PBEsol gives Na2LiInI4 in I4/mmm an elastic stiffness constant C13 of 7.94 GPa, an elastic stiffness constant C33 of 42.90 GPa, an elastic stiffness constant C44 of 5.89 GPa, a Poisson's ratio (Hill) of 0.292, a polycrystalline longitudinal elastic wave velocity vl of 2.649 km s⁻¹ and a shear sound speed (polycrystalline) of 1.435 km s⁻¹.
PBEsol gives BAl2P2Sb in P3m1 an elastic stiffness constant C13 of 43.42 GPa, an elastic stiffness constant C33 of 192.1 GPa, an elastic stiffness constant C44 of 43.33 GPa, a Poisson's ratio (Hill) of 0.252, a Vickers hardness (empirical model) of 8.021 GPa and a polycrystalline longitudinal elastic wave velocity vl of 6.783 km s⁻¹.
PBEsol predicts that RbAuF6 in R-3m has an elastic stiffness constant C13 of 6.52 GPa, an elastic stiffness constant C33 of 31.66 GPa, an elastic stiffness constant C44 of 3.82 GPa, a Poisson's ratio (Hill) of 0.316, a polycrystalline longitudinal elastic wave velocity vl of 2.097 km s⁻¹ and a shear sound speed (polycrystalline) of 1.087 km s⁻¹.
PBEsol predicts that Ti2Pt2GeSi in R3m has an elastic stiffness constant C13 of 113.0 GPa, an elastic stiffness constant C33 of 294.1 GPa, an elastic stiffness constant C44 of 60.97 GPa, a Poisson's ratio (Hill) of 0.325, a polycrystalline longitudinal elastic wave velocity vl of 5.259 km s⁻¹ and a shear sound speed (polycrystalline) of 2.680 km s⁻¹.
BLYP gives Mg2Cd3S3Se2 in R3m an elastic stiffness constant C13 of 31.79 GPa, an elastic stiffness constant C33 of 85.78 GPa, an elastic stiffness constant C44 of 15.19 GPa, a Poisson's ratio (Hill) of 0.337, a polycrystalline longitudinal elastic wave velocity vl of 4.352 km s⁻¹ and a shear sound speed (polycrystalline) of 2.157 km s⁻¹.
HISS+SOC gives MgInAlTe4 in I-4 an elastic stiffness constant C13 of 23.61 GPa, an elastic stiffness constant C33 of 41.72 GPa, an elastic stiffness constant C44 of 22.82 GPa, a Poisson's ratio (Hill) of 0.267, a polycrystalline longitudinal elastic wave velocity vl of 3.179 km s⁻¹ and a shear sound speed (polycrystalline) of 1.792 km s⁻¹.
LDA predicts that CuGeAsTe in R3m has an elastic stiffness constant C13 of 45.69 GPa, an elastic stiffness constant C33 of 114.0 GPa, an elastic stiffness constant C44 of 26.43 GPa, a Poisson's ratio (Hill) of 0.368, a polycrystalline longitudinal elastic wave velocity vl of 3.969 km s⁻¹ and a shear sound speed (polycrystalline) of 1.814 km s⁻¹.
PBEsol gives VCo3Al2 in P4/mmm an elastic stiffness constant C13 of 167.2 GPa, an elastic stiffness constant C33 of 288.3 GPa, an elastic stiffness constant C44 of 133.4 GPa, a largest on-site spin moment of 0.703 μ_B, a Poisson's ratio (Hill) of 0.302 and a polycrystalline longitudinal elastic wave velocity vl of 6.823 km s⁻¹.
PBEsol gives Be4ZnSe5 in I-4m2 an elastic stiffness constant C13 of 54.65 GPa, an elastic stiffness constant C33 of 122.8 GPa, an elastic stiffness constant C44 of 58.40 GPa, a Poisson's ratio (Hill) of 0.246, a polycrystalline longitudinal elastic wave velocity vl of 5.488 km s⁻¹ and a shear sound speed (polycrystalline) of 3.184 km s⁻¹.
LDA gives Cd2ZnSeTe2 in I-4m2 an elastic stiffness constant C13 of 43.99 GPa, an elastic stiffness constant C33 of 67.56 GPa, an elastic stiffness constant C44 of 25.36 GPa, a Poisson's ratio (Hill) of 0.339, a polycrystalline longitudinal elastic wave velocity vl of 3.615 km s⁻¹ and a shear sound speed (polycrystalline) of 1.786 km s⁻¹.
PBEsol predicts that ZnAlAsTe in R3m has an elastic stiffness constant C13 of 32.90 GPa, an elastic stiffness constant C33 of 115.3 GPa, an elastic stiffness constant C44 of 26.82 GPa, a Poisson's ratio (Hill) of 0.280, a polycrystalline longitudinal elastic wave velocity vl of 4.577 km s⁻¹ and a shear sound speed (polycrystalline) of 2.528 km s⁻¹.
PBEsol gives Hf3Ni in P4/mmm an elastic stiffness constant C13 of 102.3 GPa, an elastic stiffness constant C33 of 172.5 GPa, an elastic stiffness constant C44 of 69.63 GPa, a ħω_p (directional average) of 4.125 eV, a basal-plane Drude plasma energy ħω_p of 4.175 eV and a ħω_p,c of 4.023 eV.
HSE06 predicts that PbAgO2 in P4/mmm has an elastic stiffness constant C13 of 46.82 GPa, an elastic stiffness constant C33 of 128.3 GPa, an elastic stiffness constant C44 of 20.10 GPa, a Poisson's ratio (Hill) of 0.328, a polycrystalline longitudinal elastic wave velocity vl of 4.143 km s⁻¹ and a shear sound speed (polycrystalline) of 2.095 km s⁻¹.
HSE06 gives InNi2Ga in P4/mmm an elastic stiffness constant C13 of 117.1 GPa, an elastic stiffness constant C33 of 194.6 GPa, an elastic stiffness constant C44 of 71.38 GPa, a Poisson's ratio (Hill) of 0.333, a polycrystalline longitudinal elastic wave velocity vl of 4.865 km s⁻¹ and a shear sound speed (polycrystalline) of 2.437 km s⁻¹.
r²SCAN+D3(BJ) gives VTiS3Se in P3m1 an elastic stiffness constant C13 of 12.26 GPa, an elastic stiffness constant C33 of 45.13 GPa, an elastic stiffness constant C44 of 16.09 GPa, a largest on-site spin moment of 1.176 μ_B and a Poisson's ratio (Hill) of 0.233.
PBEsol gives Na2CaSnCl6 in R3 an elastic stiffness constant C13 of 20.41 GPa, an elastic stiffness constant C33 of 32.06 GPa, an elastic stiffness constant C44 of 11.77 GPa, a Poisson's ratio (Hill) of 0.344, a polycrystalline longitudinal elastic wave velocity vl of 3.791 km s⁻¹ and a shear sound speed (polycrystalline) of 1.849 km s⁻¹.
HSE06 gives Pt2NiAl in P4/mmm an elastic stiffness constant C13 of 186.7 GPa, an elastic stiffness constant C33 of 296.8 GPa, an elastic stiffness constant C44 of 93.85 GPa, a Poisson's ratio (Hill) of 0.337, a polycrystalline longitudinal elastic wave velocity vl of 4.835 km s⁻¹ and a shear sound speed (polycrystalline) of 2.397 km s⁻¹.
PBEsol predicts that W2IrCu in I4/mmm has an elastic stiffness constant C13 of 236.6 GPa, an elastic stiffness constant C33 of 428.0 GPa, an elastic stiffness constant C44 of 152.9 GPa, a ħω_p (directional average) of 5.470 eV, a basal-plane Drude plasma energy ħω_p of 6.091 eV and a ħω_p,c of 3.944 eV.
PBEsol gives MgPd2Ga in P4/mmm an elastic stiffness constant C13 of 128.6 GPa, an elastic stiffness constant C33 of 148.0 GPa, an elastic stiffness constant C44 of 70.69 GPa, a Poisson's ratio (Hill) of 0.368, a polycrystalline longitudinal elastic wave velocity vl of 4.671 km s⁻¹ and a shear sound speed (polycrystalline) of 2.134 km s⁻¹.
PBEsol predicts that WPt in P4/nmm has an elastic stiffness constant C13 of 219.6 GPa, an elastic stiffness constant C33 of 454.4 GPa, an elastic stiffness constant C44 of 84.77 GPa, a ħω_p (directional average) of 6.091 eV, a basal-plane Drude plasma energy ħω_p of 6.946 eV and a ħω_p,c of 3.847 eV.
LDA gives In2Al3PAs4 in I-4m2 an elastic stiffness constant C13 of 54.14 GPa, an elastic stiffness constant C33 of 100.8 GPa, an elastic stiffness constant C44 of 47.26 GPa, a Poisson's ratio (Hill) of 0.279, a Vickers hardness (empirical model) of 5.550 GPa and a polycrystalline longitudinal elastic wave velocity vl of 5.170 km s⁻¹.
PBEsol gives LaCoAs in I41md an elastic stiffness constant C13 of 89.50 GPa, an elastic stiffness constant C33 of 180.2 GPa, an elastic stiffness constant C44 of 36.24 GPa, a largest on-site spin moment of 0.146 μ_B, a Poisson's ratio (Hill) of 0.339 and a polycrystalline longitudinal elastic wave velocity vl of 4.659 km s⁻¹.
PBEsol gives BaAuZnIn in R3m an elastic stiffness constant C13 of 28.34 GPa, an elastic stiffness constant C33 of 62.92 GPa, an elastic stiffness constant C44 of 13.27 GPa, a ħω_p (directional average) of 4.362 eV, a basal-plane Drude plasma energy ħω_p of 4.909 eV and a ħω_p,c of 2.983 eV.
PBEsol predicts that TbRu2B2 in I4/mmm has an elastic stiffness constant C13 of 42.46 GPa, an elastic stiffness constant C33 of 131.4 GPa, an elastic stiffness constant C44 of 38.76 GPa, a largest on-site spin moment of 5.956 μ_B, a Poisson's ratio (Hill) of 0.183 and a polycrystalline longitudinal elastic wave velocity vl of 4.158 km s⁻¹.
PBEsol gives NbAuAl2 in P4/mmm an elastic stiffness constant C13 of 111.5 GPa, an elastic stiffness constant C33 of 220.2 GPa, an elastic stiffness constant C44 of 76.47 GPa, a Poisson's ratio (Hill) of 0.301, a polycrystalline longitudinal elastic wave velocity vl of 5.284 km s⁻¹ and a shear sound speed (polycrystalline) of 2.821 km s⁻¹.
PBEsol predicts that InBiS2 in R3m has an elastic stiffness constant C13 of 23.16 GPa, an elastic stiffness constant C33 of 51.19 GPa, an elastic stiffness constant C44 of 13.27 GPa, a Poisson's ratio (Hill) of 0.311, a polycrystalline longitudinal elastic wave velocity vl of 2.979 km s⁻¹ and a shear sound speed (polycrystalline) of 1.561 km s⁻¹.
PBEsol gives CaCdO2 in R-3m an elastic stiffness constant C13 of 85.20 GPa, an elastic stiffness constant C33 of 196.6 GPa, an elastic stiffness constant C44 of 49.23 GPa, a Poisson's ratio (Hill) of 0.310, a polycrystalline longitudinal elastic wave velocity vl of 5.903 km s⁻¹ and a shear sound speed (polycrystalline) of 3.097 km s⁻¹.
PBEsol predicts that MgIrZn in I4mm has an elastic stiffness constant C13 of 92.43 GPa, an elastic stiffness constant C33 of 123.7 GPa, an elastic stiffness constant C44 of 96.32 GPa, a ħω_p (directional average) of 5.155 eV, a basal-plane Drude plasma energy ħω_p of 4.717 eV and a ħω_p,c of 5.935 eV.
PBEsol predicts that MgCd2Zn3Se6 in P3m1 has an elastic stiffness constant C13 of 37.51 GPa, an elastic stiffness constant C33 of 100.1 GPa, an elastic stiffness constant C44 of 16.26 GPa, a Poisson's ratio (Hill) of 0.342, a polycrystalline longitudinal elastic wave velocity vl of 4.013 km s⁻¹ and a shear sound speed (polycrystalline) of 1.966 km s⁻¹.
PBEsol gives LaLuO3 in P-6m2 an elastic stiffness constant C13 of 53.22 GPa, an elastic stiffness constant C33 of 334.4 GPa, an elastic stiffness constant C44 of 31.91 GPa, a Poisson's ratio (Hill) of 0.341, a polycrystalline longitudinal elastic wave velocity vl of 5.155 km s⁻¹ and a shear sound speed (polycrystalline) of 2.534 km s⁻¹.
PBEsol gives Ba3S2Te in P-3m1 an elastic stiffness constant C13 of 30.63 GPa, an elastic stiffness constant C33 of 61.44 GPa, an elastic stiffness constant C44 of 32.02 GPa, a Poisson's ratio (Hill) of 0.265, a polycrystalline longitudinal elastic wave velocity vl of 3.864 km s⁻¹ and a shear sound speed (polycrystalline) of 2.186 km s⁻¹.
BEEF-vdW predicts that CdSnBr6 in R-3 has an elastic stiffness constant C13 of 13.80 GPa, an elastic stiffness constant C33 of 39.19 GPa, an elastic stiffness constant C44 of 10.18 GPa, a Poisson's ratio (Hill) of 0.285, a polycrystalline longitudinal elastic wave velocity vl of 2.636 km s⁻¹ and a shear sound speed (polycrystalline) of 1.446 km s⁻¹.